Calculated properties

CsRbPdBr3Cl3 (space group C2) by DFT-HSE06 (remark: doubtful: it includes the strain energy of another functional's geometry) → excess enthalpy over a mechanical mixture of F-43m CsRbPdCl₆ and F-43m CsRbPdBr₆ 3.044 meV atom⁻¹